Calculations on Ba8Sb3As (space group Amm2) with SevenNet-l3i5 (machine-learned potential) yield a highest zone-centre vibration of the computed cell of 105.7 cm⁻¹ and an energy of mixing from Ba2As and Ba2Sb in the I4/mmm structure of 4.323 meV/atom.

Calculations on L10 PtMn (+1.6% axial strain along [001] at fixed cross-section) with MACE-MPA-0 (machine-learned potential) yield a highest zone-centre vibration of the computed cell of 216.3 cm⁻¹, an energy relative to the unstrained cell of 3.644 meV/atom and a uniaxial stress, positive in tension of 4.771 GPa.

Calculations on InGa2AlAs2P2 (space group No. 3) with PBEsol yield a highest zone-centre vibration of the computed cell of 401.3 cm⁻¹ and an energy of mixing from InGa2AlP4 and InGa2AlAs4 in the P-42m structure of 6.853 meV/atom.

Calculations on cubic barium plumbate (space group No. 221) with rev-vdW-DF2 yield a highest zone-centre vibration of the computed cell of 676.8 cm⁻¹.

With r2SCAN, we obtain for NaBeAs (space group No. 129) a highest zone-centre vibration of the computed cell of 541.2 cm⁻¹.

With r2SCAN, we obtain for RbNa2CuS2 (space group No. 139) a highest zone-centre vibration of the computed cell of 431.3 cm⁻¹.

Calculations on ZrPt2S4Se2 (space group Cm) with rVV10 (remark: doubtful: the cells may differ in a second way, such as a distortion that only some of them made, so their differences needn't come from the stated change) yield a highest zone-centre vibration of the computed cell of 343.1 cm⁻¹ and a hole mass (harmonic mean over directions) of 0.800 m_e.

Calculations on FePtNi2 (space group No. 22) with EAM (force field) yield a highest zone-centre vibration of the computed cell of 280.3 cm⁻¹.